Simulation summary

a single Al adatom at an A step (with a square microfacet) of Co(0001) by transition-state theory on r2SCAN+rVV10 with RPBE's prefactor (remark: this method missed its lab check on barriers) -> rate per path of hopping along the step's foot (25 °C) 7.1e+08 s⁻¹, rate per path of hopping along the step's foot (100 °C) 4.1e+09 s⁻¹, rate per path of hopping along the step's foot (250 °C) 3.1e+10 s⁻¹, rate per path of hopping along the step's foot (400 °C) 9.3e+10 s⁻¹
F⁻-assisted H2O2 oxidation of the Si–H bond in Si(SiH3)(OH)2-H in water (Si cluster model), 3 explicit H2O added, c(etchant) = 1 mol/L, etchant parts already associated, alternative path other than the lowest, multistep oxidation by PBE0-D3(BJ)/SMD//B3LYP-D4 (remark: this method missed its lab check) -> Gibbs energy barrier at 25 °C (largest rise from the reactants or any minimum reached first) 89.9 kJ/mol
Pt(111) with 0.25 ML of adsorbed N by r2SCAN+rVV10 (remark: the program warned about an electronic state; the added element's arrangement is assumed) -> work function 5.94 eV
the reaction SiClF3* → SiClF2* + F* on Si/Ti-terminated Ti5Si3(0001) by harmonic transition-state theory on RPBE//rev-vdW-DF2 (remark: the program warned about an electronic state; the barrier may be too low, as DFT didn't follow the whole path) -> log10 of the forward rate constant in s⁻¹ (200 °C) 12.1, log10 of the forward rate constant in s⁻¹ (300 °C) 12.3, log10 of the forward rate constant in s⁻¹ (400 °C) 12.4, log10 of the backward rate constant in s⁻¹ (300 °C, per site at unit coverages) 0.4, log10 of the reaction probability per collision from the gas (300 °C) 0.0
Sb monomer at a close-packed step on W(110) by transition-state theory on r2SCAN+rVV10 (remark: this method missed its lab check on barriers; the slab's magnetism may be an artefact) -> rate per path of hopping on the terrace (25 °C) 1.9 s⁻¹, rate per path of hopping on the terrace (100 °C) 500 s⁻¹, rate per path of hopping on the terrace (250 °C) 280000 s⁻¹, rate per path of hopping on the terrace (400 °C) 9.6e+06 s⁻¹
otherwise clean germanium (001)-(2×1) surface, reaction SH* → S* + H* (decomposition of an adsorbed fragment; the group's H moves to a surface Ge atom that is bonded to its site, and its S atom bonds to a surface Ge atom that is two bonds from its site) at neighbouring atoms of two dimers in one row (Ge-SH and Ge-H), periodic surface cell, 2.56 nm² by rev-vdW-DF2//r2SCAN+rVV10 (remark: not checked against measurements) -> reaction energy (to the product, at the best site found) -0.02 eV
amorphous gallium-zinc oxide (1:1 Ga:Zn), Zn atom (bonded to 3 O; to 4 O without the defect; 2.33 Å from the defect) at an O vacancy holding one H (charge -1; as H on metal; the missing O was bonded to 1 Ga and 2 Zn; nearest metals Ga at 1.7 Å, Zn at 2.0 Å, Zn at 2.3 Å, Zn at 2.8 Å and Ga at 3.6 Å) by r²SCAN (remark: not checked against measurements; a learned potential made the glass; it may ionize in a larger cell; metals trap two of the electrons; without the cell's charged background, about 0.2 eV higher per unit of positive charge; with the core hole its sign may differ) -> initial-state Zn 1s binding-energy shift (relative to its element's mean in the defect-free film) 0.94 eV, initial-state Zn 1s binding-energy shift (relative to the same atom without the defect) 1.50 eV
gaseous GaH2(AsH3), name: (arsine)dihydridogallium by binary-encounter-Bethe (BEB) theory on G0W0 levels//ωB97X-D3(BJ) (remark: not checked against measurements) -> total electron-impact ionization cross section at 8 eV 0.281 Å², total electron-impact ionization cross section at 10 eV 0.734 Å², total electron-impact ionization cross section at 12 eV 1.45 Å², total electron-impact ionization cross section at 15 eV 2.80 Å², total electron-impact ionization cross section at 20 eV 5.26 Å², total electron-impact ionization cross section at 30 eV 8.16 Å²
reaction RhCl(CO)2* → Rh(CO)2* + Cl* on Si-terminated MnP-type RhSi(011) (axes b < a < c) precovered with 7.6 Cl per nm², cell cross-section 1.58 nm^2 by r2SCAN+rVV10//rev-vdW-DF2 (remark: the same calculation in rev-vdW-DF2 missed its lab check on clean surfaces' barriers; the layer rearranges into a higher form than its reference, and a lower one may exist) -> energy of the transition state less that on the clean surface, both relative to the gas 1.43 eV
amorphous Ta50Si20N30 with one Ta atom replaced by B, arithmetic mean over sites by r²SCAN (remark: not checked against measurements; a learned potential made the glass; sites were chosen for an easy hop of the host's atom) -> barrier to hop into a neighbouring Ta vacancy 1.46 eV
CH2OH on acac-precovered Rh(111) (1.3 acac/nm²), 1.57 nm² cell, acac: acetylacetonate by optB88-vdW//rev-vdW-DF2 (remark: the same calculation in rev-vdW-DF2 missed its lab check on clean surfaces) -> formation energy (against CH4(g), H2O(g) and H2(g)) 0.81 eV
ZnTe [F-43m], Al on Zn's site, in its lowest form at each charge by r²SCAN (remark: not checked against measurements) -> relaxation volume (charge +1, Fermi level at the valence band top) 7.3 Å³, relaxation volume (charge +1, Fermi level at the conduction band bottom) 23.4 Å³, slope of the formation energy with tensile biaxial strain in the (001) plane (charge +1, Fermi level at the valence band top) -21 meV/%, slope of the formation energy with tensile strain under uniaxial stress along [110] (charge +1, Fermi level at the valence band top) -10 meV/%